Simulation summary

* porous organosilicate glass (SiCOH) with two methyl groups to three Si (modelled as Si27C18O45H54), reaction Si-CH3 + CH3OH → Si-OCH3 + CH4 of one molecule with one Si-CH3 bond, at one 1.84 Å bond picked as typical, with the attacked Si bonded to 3 O and 1 C, and the leaving C to 3 H and 1 Si at angles of 111°, 111° and 111° to the bond, with the molecule beside it, before it reacts: r²SCAN+rVV10 (remark: the glass is a bond-switching model) distance from the attacked Si to the leaving C 1.84 Å, distance from the attacked Si to the molecule's O 5.53 Å, distance from the molecule's O to the transferred H 0.97 Å, distance from the leaving C to the transferred H 5.12 Å
* amorphous SiOCN with 11 at.% H (Si40O40N18C10H14 model), reaction Si-C + HBr → Si-Br + H-C of one molecule with one Si-C bond, at one 1.88 Å bond picked as typical, with the attacked Si bonded to 2 O, 1 N and 1 C, and the leaving C to 2 H and 2 Si at angles of 106°, 106° and 129° to the bond, with the molecule beside it, before it reacts: r²SCAN+rVV10 (remark: the glass is a bond-switching model) distance from the attacked Si to the leaving C 1.88 Å, distance from the attacked Si to the molecule's Br 7.03 Å, distance from the molecule's Br to the transferred H 1.45 Å, distance from the leaving C to the transferred H 5.70 Å